Calculated properties

Crystal, Symmetry, Case, Functional, Remark, Result
MgCdZn2S4, "Cm, monoclinic", -, PBE+D3(BJ), -, hole mass (harmonic mean over directions) 0.472 m_e
ScCu3In2O6, "C2/m, monoclinic", "(001) in-plane biaxial strain of +1.6%, no out-of-plane cell relaxation", WC, doubtful, hole mass (harmonic mean over directions) 2.950 m_e
Sr3ZrSn2O9, Cmmm, -2% biaxial strain in the (010) plane, SCAN, -, hole mass (harmonic mean over directions) 1.195 m_e
ScBi2FeO6, R3, -, PBEsol, -, hole mass (harmonic mean over directions) 3.009 m_e; largest spin moment on one atom 3.938 μB
PbTi2SnO6, "P4/mmm, tetragonal", -, PBEsol, -, hole mass (harmonic mean over directions) 0.387 m_e
Ge2Sc2Te5, "P-3m1, trigonal", -, LDA, -, hole mass (harmonic mean over directions) 0.663 m_e
Ge5Si3, "R3m, rhombohedral", uniaxially strained by +1.5% along [0001], LAK, -, hole mass (harmonic mean over directions) 0.136 m_e
GaAlSb2, "P3m1, trigonal", -, r2SCAN+D3(BJ), -, hole mass (harmonic mean over directions) 0.120 m_e